## Pd–In pair (neutral atoms, isolated), lowest electronic state found, head-on collision, vs. center-of-mass energy
scalar-relativistic PBE0 results
remark: not checked against measurements
r$_{min}$ at 1 eV: 1.953 angstrom
r$_{min}$ at 3 eV: 1.864 angstrom
r$_{min}$ at 10 eV: 1.693 angstrom
r$_{min}$ at 30 eV: 1.482 angstrom
r$_{min}$ at 100 eV: 1.215 angstrom
r$_{min}$ at 300 eV: 0.958 angstrom

## B–Tc pair (neutral atoms, isolated), lowest electronic state found, head-on collision, vs. center-of-mass energy
scalar-relativistic r2SCAN results
remark: not checked against measurements; r2SCAN's free Tc atom has a configuration that isn't the lowest in CCSD(T)
r$_{min}$ at 1 eV: 1.328 angstrom
r$_{min}$ at 3 eV: 1.277 angstrom
r$_{min}$ at 10 eV: 1.164 angstrom
r$_{min}$ at 30 eV: 1.003 angstrom
r$_{min}$ at 100 eV: 0.784 angstrom

## Li–S pair (neutral atoms, isolated), lowest electronic state found, head-on collision, vs. center-of-mass energy
scalar-relativistic PBE0 results
remark: not checked against measurements
r$_{min}$ at 1 eV: 1.434 angstrom
r$_{min}$ at 3 eV: 1.334 angstrom
r$_{min}$ at 10 eV: 1.128 angstrom
r$_{min}$ at 30 eV: 0.848 angstrom
r$_{min}$ at 100 eV: 0.585 angstrom
r$_{min}$ at 300 eV: 0.3982 angstrom

## Ar–Mn pair (neutral atoms, isolated), lowest electronic state found, head-on collision, vs. center-of-mass energy
scalar-relativistic PBE0 results
remark: not checked against measurements
r$_{min}$ at 1 eV: 2.304 angstrom
r$_{min}$ at 3 eV: 1.888 angstrom
r$_{min}$ at 10 eV: 1.537 angstrom
r$_{min}$ at 30 eV: 1.232 angstrom
r$_{min}$ at 100 eV: 0.922 angstrom
r$_{min}$ at 300 eV: 0.700 angstrom